First-principles data

According to r2SCAN+rVV10, the (102) surface of LiTaTeO6 (space group P-421m) has a surface energy per unit area of 0.8 J m⁻². According to r2SCAN, over all directions, orthorhombic K<sub>2</sub>AsP<sub>2</sub> (space group Fddd) has an electron effective mass of 1.19 m_e. At the r2SCAN+rVV10 level, Sc3Pt2In3 (space group P-62m) shows a bulk modulus B of 106 GPa. According to r2SCAN+D4, monoclinic LiYI<sub>4</sub> (space group P2/m) (anion: I) has a hydrolysis reaction energy ΔE for HI generation of -0.19 eV per H₂O. At the r2SCAN+U level, triclinic Ca<sub>16</sub>SnV<sub>15</sub>O<sub>48</sub> (space group P-1) shows an enthalpy of formation of -2.9 eV per atom. At the DFT (r2SCAN) level, the (31-1) monoclinic Ca<sub>2</sub>Ni<sub>3</sub>O<sub>8</sub> surface (space group C2/m) (non-spin-polarized) shows an ionization potential (IP) of 5.9 eV. At the DFT (r2SCAN) level, a H interstitial in cubic TaGe (space group P2<sub>1</sub>3) shows an E<sub>b</sub> of one added H atom of 0.06 eV, an effective volume of one added hydrogen atom of 1.8 Å3 and a difference in total cell magnetic moment (with minus without one interstitial H atom) of 0.00 μB. According to DFT-PBEsol, tetragonal Cr<sub>9</sub>CoB<sub>6</sub> (space group I4/m) has a crystal density of 6.96 g cm⁻³, a formation energy ΔE<sub>cp</sub> relative to the most competing phases of 5 meV per atom and a N(E<sub>F</sub>) of 0.81 per eV per atom. According to DFT-PBEsol, interstitial O in ScHf3N4 (space group Pm-3m) (remark: sensitive to the k-mesh) has an E<sub>b</sub> of one added O atom of 0.36 eV. According to DFT (r2SCAN), the (001) monoclinic Ti<sub>3</sub>W surface (space group P2<sub>1</sub>/m) has a fluorine adsorption energy calculated with the r²SCAN functional of -2.629 eV. At the r2SCAN+rVV10 level, tetragonal Ag<sub>2</sub>HgSiSe<sub>4</sub> (space group I-42m) shows a crystal density of 6.21 g cm⁻³, a formation energy ΔE<sub>cp</sub> relative to the most competing phases of 29 meV per atom and an E<sub>coh</sub> of 3.13 eV per atom. At the DFT (r2SCAN) level, triclinic Lu<sub>4</sub>Zr<sub>3</sub>O<sub>12</sub> (space group P-1) shows a bulk modulus B of 181 GPa. At the DFT (r2SCAN) level, the (111) surface of NiInSb (space group F-43m) shows a non-dissociative H<sub>2</sub>O adsorption energy with the r2SCAN functional of -0.21 eV. At the DFT (r2SCAN) level, orthorhombic Zr<sub>4</sub>FeN<sub>2</sub> (space group Cmcm) shows a Wulff shape elongation of 1.05, a particle flatness (Wulff model) of 1.05, a percentage area of the main crystallographic form in the equilibrium habit of 36.7 %, an average surface energy of the equilibrium crystal shape of 1.96 J m⁻², a formation energy of a 5 nm nanoparticle of -0.924 eV per atom and an equilibrium crystal shape (ECS) sphericity Ψ of 0.93. At the DFT (r2SCAN) level, the (010) triclinic Ag<sub>2</sub>CdZn<sub>3</sub>Ga<sub>2</sub>S<sub>8</sub> surface (space group P1) shows a surface energy per unit area of 0.4 J m⁻². According to DFT (r2SCAN), hexagonal Zr<sub>3</sub>Ti<sub>2</sub>Al<sub>3</sub> (space group P6<sub>3</sub>/mcm) has a crystal density of 4.86 g cm⁻³, a formation energy ΔE<sub>cp</sub> relative to the most competing phases of 30 meV per atom, an E<sub>coh</sub> of 5.06 eV per atom and a N(E<sub>F</sub>) of 0.97 per eV per atom. At the DFT (r2SCAN) level, the (100) tetragonal Zr<sub>2</sub>IrGa<sub>8</sub> surface (space group P4/mmm) shows a surface energy per unit area of 1.1 J m⁻². According to r2SCAN+rVV10, the (0001) rhombohedral Bi<sub>2</sub>SbSe surface (space group R-3m) has an electron work function of 4.7 eV. At the r2SCAN+U level, orthorhombic CaPbTi<sub>2</sub>O<sub>6</sub> (space group Amm2) shows an enthalpy of formation of -3.0 eV per atom. At the DFT (r2SCAN) level, wolframite InTaO4 (space group P2/c) shows a self-trapped electron level depth of 0.68 eV, an energy gain on self-trapping of an excess electron of 0.04 eV and a self-trapping energy of a metal- or metalloid-centered electron polaron of 0.04 eV. At the DFT (r2SCAN) level, the (11-23) surface of Y2Cu17 (space group R-3m) shows a surface energy per unit area of 1.6 J m⁻². According to hybrid DFT (HSE06), triclinic Sr<sub>4</sub>RhSn<sub>11</sub>O<sub>16</sub> (space group P1) has a calculated E<sub>gap</sub> of 1.6 eV. At the r2SCAN+rVV10 level, NaCoPO4 (space group Pnma) shows a shear modulus G of 47 GPa and a Young's modulus (Y) of 124 GPa. At the hybrid DFT (HSE06) level, rhombohedral CaSnSe<sub>2</sub> (space group R-3m) shows a calculated smallest direct gap of 1.46 eV and a calculated energy gap including spin-orbit interaction of 1.40 eV. At the r2SCAN+rVV10 level, rhombohedral Cu<sub>8</sub>Ge<sub>3</sub> (space group R-3c) shows a magnetic moment of 0.0 μB per atom. According to DFT (r2SCAN), orthorhombic SrLa<sub>4</sub>Pt<sub>4</sub> (space group Pnma) (non-spin-polarized) has an atomic volume of 26 Å^3/atom. According to r2SCAN+rVV10, NaTb3Se4 (space group Pm-3m) has a crystal density of 7.09 g cm⁻³, a formation energy ΔE<sub>cp</sub> relative to the most competing phases of -1 meV per atom and a N(E<sub>F</sub>) of 0.22 per eV per atom. According to the study of doping limits (r2SCAN, against HSE06's band edges), Sr2ZnMoO6 (space group I4/m) has an n-type doping limit below the conduction band minimum of -0.23 eV and a p-type pinning energy relative to the VBM of 1.82 eV. According to DFT (r2SCAN), tetragonal NaCu<sub>9</sub>Ge<sub>4</sub> (space group I4/mcm) has an atomic volume of 14 Å^3/atom. At the r2SCAN+rVV10 level, the (010) surface of SrEr2O4 (space group Pnma) (atoms: as cut, against: water) (remark: 4f levels left out) shows an E<sub>vac</sub> − E<sub>VBM</sub> (semilocal DFT) of 4.86 eV and a semilocal EA of 0.57 eV. According to r2SCAN+rVV10, Zn5Te4S (space group I-4) has a crystal density of 5.50 g cm⁻³, a formation energy ΔE<sub>cp</sub> relative to the most competing phases of 22 meV per atom and an E<sub>coh</sub> of 2.73 eV per atom. At the DFT (r2SCAN) level, Sc3ZnN (space group Pm-3m) shows a crystal density of 4.21 g cm⁻³, a formation energy ΔE<sub>cp</sub> relative to the most competing phases of 11 meV per atom, an E<sub>coh</sub> of 4.77 eV per atom and a N(E<sub>F</sub>) of 0.23 per eV per atom.